DFT results

At the r2SCAN level, the (0001) GaMgNd surface (P$\bar{6}$2m, #189) shows a surface energy γ of 1.3 J m-2. According to r2SCAN, the (100) BIrRh surface (Pnma, #62) has a surface energy γ of 2.1 J m-2. At the r2SCAN level, the (112) Al$_2$La$_3$ surface (Imm2, #44) shows a surface energy γ of 0.9 J m-2. According to r²SCAN+rVV10, the (113) Cu$_2$Te$_3$ surface (C2/m, #12) has a surface energy γ of 0.4 J m-2. According to r2SCAN, the (20-1) surface of Sr3In4Al2 (Cm) has a surface energy γ of 0.6 J m-2. According to r2SCAN, the (310) Nb$_5$Ti surface (C2/m, #12) has a surface energy γ of 2.2 J m-2. According to r2SCAN, the (102) BNiRh surface (Pnma, #62) (no spin) has a surface energy γ of 2.5 J m-2. At the r2SCAN level, the (10$\bar{1}$) Bi$_6$O$_{12}$Os surface (P$\bar{1}$, #2) shows a surface energy γ of 0.3 J m-2. At the r2SCAN level, the (110) CuAl2-type BFe$_2$ surface shows a surface energy γ of 3.0 J m-2. At the r2SCAN level, the (11$\bar{2}$0) Hf$_3$O surface (R$\bar{3}$c, #167) shows a surface energy γ of 2.1 J m-2. At the r2SCAN level, the (110) CaLaMgO$_6$Ta surface (Pc, #7) shows a surface energy γ of 1.4 J m-2. At the r2SCAN level, the (0001) surface of TiCo4Al3 (R-3m) shows a surface energy γ of 2.5 J m-2.